Calculated properties

Crystal, Symmetry, Case, Functional, Electron affinity [eV]
krieselite (Al2GeO4F2), -, "(100) face, terminated by 2 O, with O beneath, from the bulk band edges", r2SCAN meta-GGA, 4.39
BiRu2O6, P-31m, "(0001) surface, ending in half a plane of Bi over 3 O, from the bulk band edges", r2SCAN meta-GGA, 4.08